1. YAu4Ag2 (I4/mmm), +1% biaxial strain in the (001) plane: vdW-DF2 density of states within about 0.2 eV of the Fermi level 0.492 states/eV per atom
2. orthorhombic C₃H₅P₃O₈ (#36): r²SCAN+D3(BJ) hole mass (harmonic mean over directions) 2.625 m_e
3. rhombohedral I₂SSr₂ (#166): r²SCAN+D3(BJ) elastic constant C13 9.29 GPa, elastic constant C33 24.70 GPa, elastic constant C44 7.20 GPa, Poisson's ratio (Hill average) 0.257
4. orthorhombic LaMn₂NSi (#63), +1.5% uniaxial strain along [100]: HSE largest spin moment on one atom 3.920 μB